Computed values

Within r²SCAN, the (Hᵢ + Hᵢ) complex in ferroelectric orthorhombic HfO₂ (charge -2, C1 symmetry, atom: the defect's H with the shorter distance to its nearest Hf, with 3 Hf, 4 O and 1 H as neighbours) is found to have an ωE (stiffest axis, all other atoms clamped) of 1687 cm^-1, a middle principal Einstein frequency of the atom with the rest of the lattice held fixed of 1290 cm^-1 and a lowest principal Einstein frequency of the atom with the rest of the lattice held fixed of 919 cm^-1.

The (Al_Ge + Sb_Ge) complex in Ge (at the measured lattice, charge 0, C3v symmetry, atom: the defect's Al, with 3 Ge and 1 Sb as neighbours) was studied in r²SCAN, where its ωE (stiffest axis, all other atoms clamped) equals 350 cm^-1, its middle principal Einstein frequency of the atom with the rest of the lattice held fixed equals 350 cm^-1 and its lowest principal Einstein frequency of the atom with the rest of the lattice held fixed equals 310 cm^-1.

The (B_C + B_Si) complex in 3C-SiC (3C polytype, charge 0, C3v symmetry, atom: the defect's B nearest to C, with 3 C as neighbours) was studied in r²SCAN, where its ωE (stiffest axis, all other atoms clamped) equals 733 cm^-1, its middle principal Einstein frequency of the atom with the rest of the lattice held fixed equals 730 cm^-1 and its lowest principal Einstein frequency of the atom with the rest of the lattice held fixed equals 590 cm^-1.